First-principles data

| compound | space group | system | functional | remark | result |
|---|---|---|---|---|---|
| unsupported 5-cation-layer HfO2 (211) slab cleaved from the antipolar Pbca phase | - | Miller indices referred to a 10.0 × 5.2 × 5.0 Å cell, 3 HF adsorbed per 89 Å² surface cell on each side | one-shot HSE06 on r2SCAN+rVV10 orbitals and geometries | not checked against measurements; sensitive to the arrangement of H | IP − IP_bare (each from the bulk valence band edge and averaged over both faces) 0.44 eV |
| Ga vacancy near the SiO2/GaN interface, polar faces | - | depth 5.9 Å in GaN, interface 1, Ga-polar (0001) surface of GaN facing SiO2, 4 N first neighbours, Fermi level at GaN VBM, relative to α-Ga | r²SCAN | one site in one model; the defect moves or rebonds away from this site; not converged with the cell's size; an unsure charge correction; not checked against measurements | formation energy of the +4 charge state 7.39 eV; formation energy of the +3 charge state 7.07 eV |
| cristobalite-like germanium diselenide | I-42d | platinum interstitial defect | G0W0 from r2SCAN + r2SCAN+rVV10 relaxation energies | a lower state may be missing; spin-orbit coupling matters here, and is left out; less sure for a partly filled d or f shell; not converged with the cell's size; not checked against measurements | (+/2+) thermodynamic transition level above the valence band edge 0.39 eV; (0/+) thermodynamic transition level above the valence band edge 0.66 eV |
| Pca2₁ Hf0.75Zr0.25O2 with 3.12% Ca on cation sites, compensated by vacancies on 1.56% of O sites | - | no applied stress, one SQS realization with cell contents Hf23Zr8CaO63 | r²SCAN | not checked against measurements | calculated bandgap energy (counting any defect levels) 3.98 eV |
| rutile tin dioxide | - | manganese at the tin position, charge -1, spin 2, about C2h symmetry, nucleus: O with 2 Sn at 2.04 Å and 1 Mn at 2.05 Å, 2.05 Å from the atom with the most spin, mean of 2 alike | HSE06 | - | oxygen-17 hyperfine interaction tensor eigenvalue closest to zero -6.38 MHz; ¹⁷O A-tensor eigenvalue of intermediate magnitude -7.39 MHz; ¹⁷O A-tensor eigenvalue of largest magnitude -7.86 MHz; core-polarization contribution to the ¹⁷O isotropic hyperfine coupling constant 0.07 MHz |
| InP (indium phosphide) | - | chlorine at the phosphorus position, charge state 0, optimized geometry with off-center Cl, similar to an interstitial-vacancy complex | PBEsol (partly with r2SCAN force constants) + T-matrix and Boltzmann transport | the same calculation in r2SCAN missed its lab check; rough, as an atom is too loosely held to be harmonic | defect density required to reduce the lattice thermal conductivity by 10% at room temperature 6.4e+17 cm^-3; defect density required to reduce the lattice thermal conductivity by 50% at room temperature 1.3e+19 cm^-3 |
| SrF2 (111) | - | reaction Sr(HCOO)2* → Sr vacancy + Sr(HCOO)2(g) at a top Sr atom (originally bonded to 7 F), 1.29 nm² slab cell | HSE06-D3(BJ)//r2SCAN+rVV10 | not checked against measurements | energy change on desorption of the etch product 5.63 eV |
| protonolysis reaction Pt(CH3)F(CO)2(g) + HF(g) → PtF2(CO)2(g) + CH4(g) | - | - | r2SCAN-D4//ωB97X-D3(BJ) | the same calculation in ωB97M-V missed its lab check on transition metals' reaction enthalpies | 298 K reaction enthalpy -19.0 kJ mol⁻¹ |
| Si(100)-(2×1), with one Br on each dimer atom | - | one impact of a neutral 35 eV Ar atom, incident along the normal, aimed at a point 0.1 Å from the highest atom, which is Br, on a line that passes 0.10 Å from Br 2.1 Å above the top and 0.70 Å from Si at the top, slab at 0 K | r2SCAN molecular dynamics | not checked against measurements; one trajectory, not a mean | final kinetic energy of the scattered Ar atom 6.12 eV; final-to-initial energy ratio of scattered Ar 17.5 %; angle between the outgoing direction of the reflected Ar and the surface normal 14 °; deflection angle of the reflected Ar from its incoming direction 166 ° |
| polar orthorhombic (Pca21) ZrO2 with La on 3.12% of the cation sites, Sc on 3.12% of the cation sites and compensating vacancies on 1.56% of the O sites | - | stress-free, one quasi-random Zr30LaScO63 cell, single domain, axis 1 the long one and 3 along the polarization as counted from fluorite | r²SCAN | not checked against measurements | d33 -1.9 pm/V; d31 -3.2 pm/V; d32 -3.8 pm/V; d15 -4.0 pm/V; d24 7.9 pm/V; d33,f with in-plane substrate clamping, along c -3.98 pm/V |
| β-gallium oxide | - | molybdenum at the gallium position, charge 0, spin 3/2, on the Ga site with 6 O at a mean 2.00 Å, about Cs symmetry, nucleus: Ga with 4 O at 1.82 to 1.86 Å, 3.4 Å from the atom with the most spin, mean of 2 alike | DD-PBE0 on HSE06 geometries | - | ⁶⁹Ga nuclear quadrupole coupling eQV_zz/h 18.6 MHz; local spin population from Voronoi analysis 0.004 electrons |
| one Ne atom on free-standing pristine monolayer InSe | - | at the transition state for passing through | HSE06-D3(BJ) on r2SCAN+rVV10 geometries | - | calculated E_LUMO − E_HOMO at Γ (64 sheet atoms per periodic cell) 2.38 eV |
| *ZrHCl3 + *H → *ZrCl3 + *H2 on ZrAl3(110) (D0₂₃, Al-terminated) | - | - | optB88-vdW//rev-vdW-DF2 | the same calculation in rev-vdW-DF2 missed its lab check; a stray imaginary mode, so a lower structure may lie near; no saddle was found on the path | proposed-path barrier height with the reactants adsorbed far apart as the zero of energy 1.05 eV |
| PdSi | Pnma | free-standing 0.64 nm diameter [100] nanowire, 12 atoms per repeat, as Pd6Si6, 300 K, current along the wire | r²SCAN | not checked against measurements; gapped, so only thermal carriers conduct and the value is very unsure | G_ball 1.01 G₀; ballistic conductance per unit area 0.246 ×10¹⁵ S/m²; ballistic G/A as a fraction of the bulk value 0.406; electrical conductivity normalized to the bulk value for the same constant relaxation time 0.110 |
| amorphous-phase SrTiO3 | - | reaction Ti-O + NH3 → Ti-NH2 + H-O of one molecule with one Ti-O bond, single site picked for low TS energy, d(Ti–O) = 1.77 Å, attacked Ti coordination 5 O, leaving O coordination 1 Ti + 3 Sr, angles to the bond at that O = 91°, 100°, 147° | PBE0-D3(BJ) on r2SCAN+rVV10 geometries | the same calculation in r2SCAN+rVV10 missed its lab check on reaction energies; a learned potential made the glass; other bonds change too; the search is unsure in glasses with a metal; the attacked bond doesn't fully break | energy of the product minus that of the free molecule plus the empty glass -0.14 eV |
| interstitial C near the SiO2/4H-SiC interfaces on both polar faces (model 3) | - | Si-face 4H-SiC(0001)/SiO2 interface 1, 1.9 Å on the 4H-SiC side, 1 C + 2 Si coordination for charge +2, 4 Si coordination for charge -2 | HSE06 | one site in one model; the defect moves or rebonds away from this site; its depth differs with its charge | net spin moment of the cell at charge -2 0.00 Bohr magnetons; shortest bond length of the C atom, to Si, charge state -2 1.843 angstrom; net atomic charge on the C atom from IAO population analysis, charge state -2 -1.06 e |
| anatase TiO2/HfO2 (100) superlattice | - | 2 and 2 cation planes in turn, stress-free, space group Pmna, the ideal anatase cell's axes, single domain at 0 K and fixed strain | r2SCAN+rVV10 with PBEsol's Born charges and ε∞ | this method missed its lab check; functionals give different space groups | lowest principal static k-value 20.7; middle eigenvalue of the static dielectric tensor 24.1; largest principal component of the total (electronic + ionic) static dielectric tensor 98.0 |
| Mn substituting for W at the coincidence interface of tetragonal WSi2(110) with Si-terminated 3C-SiC(111) | - | one solute atom per 0.71 nm², matched at 4:9 surface cells, rotated by 0.2°, SiC strained by -1.7% and -2.5% | r²SCAN | not checked against measurements; an idealized interface, with no sites tried inside the SiC; includes a transfer of charge that parted faces wouldn't have | solute energy on the SiC fracture surface minus that on a substitutional site in bulk WSi2 0.03 eV |
| surface reaction RhCl(CO)2(ads) → Rh(CO)2(ads) + Cl(ads) on Al/Rh-terminated RhAl(110) with 15.8 Rh adatoms per nm² | - | slab cell with a surface area of 1.01 nm² | rev-vdW-DF2 | this method missed its lab check on clean surfaces' barriers; the clean surface's value is doubtful | transition-state destabilization relative to the clean surface, both energies referenced to the gas (positive = less stable) -0.78 eV |
| InGaZnO4 with an amorphous structure | - | Zn atom (with a share of the trapped electrons; neighbours O at 1.94, 2.02 and 2.11 Å; nearest metal Ga at 2.58 Å; 1.56 Å from the defect) at an O vacancy with one H 2.3 Å away (charge -1; as H on metal; the missing O was bonded to 1 In and 2 Ga; the metals nearest to the vacant site are Ga at 1.5 Å, Zn at 1.6 Å, Zn at 2.3 Å, Ga at 2.5 Å and Ga at 3.0 Å) | LAK ΔSCF on r2SCAN geometries | not checked against measurements; a learned potential made the glass; metals trap two of the electrons, and in HSE06 such forms are almost never as stable as charge +1; without the cell's charged background, about 0.2 eV higher per unit of positive charge | core-electron binding energy shift ΔCEBE of Zn 2p from the Zn mean in the defect-free film -0.20 eV |
| elementary step Rh(CH2CHCH2)(CO)2* → Rh(CH2CHCH2)(CO)* + CO* over Rh(111) in the presence of 2.0 preadsorbed CH2CHCH2 species per nm² | - | slab cell with a surface area of 1.01 nm² | rev-vdW-DF2 | this method missed its lab check on clean surfaces' barriers; no saddle, as the path falls straight to the products; the top lies below the separated reactants or products | Ea along the proposed path (from the adsorbed reactant) -0.09 eV; maximum energy along the proposed reaction path, relative to the gas-phase reactant -3.30 eV |
| Ni(CH2CHCH2)2* + H* → Ni(CH2CHCH2)* + CH3CHCH2* on NiSi(010) (axes b < a < c) with mixed Ni/Si termination | - | - | rev-vdW-DF2 | this method puts whole depositions too far uphill | reaction energy with each species adsorbed separately -1.32 eV |
| O vacancy near the interface of amorphous HfO2 on single-layer WSe2 | - | within a-HfO2, 6.3 Å beyond interface 1, first shell of 3 Hf | HSE06+D3(BJ) | one site in one model | net spin moment of the cell at charge +1 1 Bohr magnetons; shortest Hf-Hf distance across the vacancy in charge state +1 3.14 angstrom; maximum Hirshfeld spin moment on a single atom (Hf), charge state +1 0.45 Bohr magnetons |
| Al7BN8 | Cm | interstitial Ta, an ordered alloy | HSE06 | a lower state may be missing; the guest may have taken a host atom's site; spin-orbit coupling matters here, and is left out; less sure for a partly filled d or f shell; an unsure finite-size correction; the host's gap may be too narrow; this method missed its lab check | (3+/5+) thermodynamic transition level above the valence band edge 0.64 eV; (3+/5+) thermodynamic transition level below the conduction band edge 4.40 eV |
| (Li, Y) co-doped layered hexagonal ZnO with 16.7% Li and 16.7% Y on the cation sites, layers held flat | - | no applied stress, one SQS realization with cell contents Zn32Li8Y8O48 | r2SCAN+rVV10 | - | effective coordination number (ECN) of O 4.2; mean bond distance of O to its bonded neighbours 2.051 angstrom |
| gas-phase dissociative electron attachment e⁻ + Cu(acac)(C2Me2) → Cu(acac)⁻ + MeC≡CMe | - | C2Me2: 2-butyne, acac: acetylacetonato | B2GP-PLYP-D3(BJ)//ωB97X-D3(BJ) | not checked against measurements | thermochemical reaction threshold ΔE(0 K) 1.48 eV |
| gaseous As(NEtMe)2(OH)⁻ | - | doublet, anion of: bis(ethylmethylamino)(hydroxy)arsine | ωB97X-D3(BJ) | the ion is at best metastable | q_Hirshfeld(As) 0.10 e; least positive Hirshfeld charge on one ethylmethylamido ligand -0.42 e; most positive Hirshfeld charge on one ethylmethylamido ligand -0.32 e; Hirshfeld charge on the OH ligand -0.35 e; Hirshfeld spin density on As 0.63; lowest Hirshfeld spin population on one ethylmethylamido ligand 0.10 |
| alpha-cristobalite SiO2 (101) surface carrying 4.9 × 10¹⁴ single silanols/cm² | - | band of the symmetric C-H stretch of CH3 bonded to C (mixed with the antisymmetric C-H stretch of CH3 bonded to N; one mode per cell) at the reacting site before the step O-Hf(NEtMe)(OH)2* + H2O → O-Hf(OH)3* + HNEtMe (earlier: Hf(NEtMe)4 binds at O-H and loses NEtMe as HNEtMe, then H2O replaces the grafted group's NEtMe with OH, releasing HNEtMe (twice)), 1.6 nm² per periodic cell | r2SCAN+rVV10 | - | bond length averaged over the stretching bonds 1.093 angstrom; longitudinal Cartesian force constant between the bonded atoms 29.8 eV/Å²; relative contribution of the named vibration to the band 56 % |
| interstitial H in amorphous Sn-Zn oxide (Sn:Zn = 1:1) | - | 155-atom sample no. 2, Fermi level at the conduction band minimum, against ½H2 | HSE06 (relaxed in HSE06) | a learned potential made the glass; not checked against measurements | site-minimum formation energy, charge +1 -1.24 eV |
| Zr(CH3O)(MeCp)2(CH3) adsorbed on Si-terminated ZrSi2(021) (axes c < a < b) | - | - | rev-vdW-DF2 | this method missed its lab check | surface binding energy of the adsorbate, Eb (negative if bound) -1.42 eV; formation energy ΔEf with respect to solid zirconium and gaseous CH4, H2O and H2 9.76 eV |
| AlN (aluminum nitride) | - | complex of magnesium at the aluminum position and an aluminum vacancy, charge -1, spin 3/2, about Cs symmetry, nucleus: Mg with 4 N at 2.00 to 2.03 Å, part of the defect, 2.02 Å from the atom with the most spin | DD-PBE0 on HSE06 geometries | the isotropic part lacks core polarization | isotropic HFCC of magnesium-25 0.96 MHz; axial component b of the ²⁵Mg hyperfine tensor (A∥ = A_iso + 2b) -0.15 MHz |
| solid Zr(C6H6NO)2(OiPr)2 (C6H6NO has SMILES Cc1cccc([O-])n1) | - | molecular crystal, SG P21/c, 8 f.u./primitive cell, hypothetical packing modeled on the Ti analog | rev-vdW-DF2 | - | ρ 1.387 g/cc; unit-cell length along the unique axis 13.399 angstrom |